Calculated properties

With MACE-MPA-0 (machine-learned potential), we obtain for Zr2Cu4SiGe3 in Amm2 a shear sound speed (polycrystalline) of 2.666 km s⁻¹ and a Θ_D (elastic) of 358.5 K.
With DFT (PBEsol), we obtain for Ca3ZnAg2 in P4/mmm a volume of 24.0 A^3/atom.